{"compound": "MoCl₅* → MoCl₄* + Cl* on Mo(321)", "method": "harmonic transition-state theory on RPBE//rev-vdW-DF2", "remark": "the saddle has no imaginary mode on a rigid slab; it probably has a faster way to split; the saddle is mainly another motion than the bond's breaking; further bonds break past the saddle", "log10 of the forward rate coefficient in s⁻¹ at 200 °C": 12.4, "log10 of the forward rate coefficient in s⁻¹ at 300 °C": 12.4, "log10 of the forward rate coefficient in s⁻¹ at 400 °C": 12.4, "lg(k_rev/s⁻¹) at 300 °C, site-normalised, unit coverages": 0.3, "log10 of the reactive sticking coefficient at 300 °C": 0.0}
{"compound": "CCHCHCHCCHC* → CCHCCHCHCC* + H* on Ru(101̄1)", "method": "harmonic transition-state theory on r2SCAN+rVV10//rev-vdW-DF2", "remark": "the same calculation in rev-vdW-DF2 missed its lab check on barriers", "log10 of the forward rate coefficient in s⁻¹ at 200 °C": 5.4, "log10 of the forward rate coefficient in s⁻¹ at 300 °C": 6.8, "log10 of the forward rate coefficient in s⁻¹ at 400 °C": 7.8, "lg(k_rev/s⁻¹) at 300 °C, site-normalised, unit coverages": 6.0}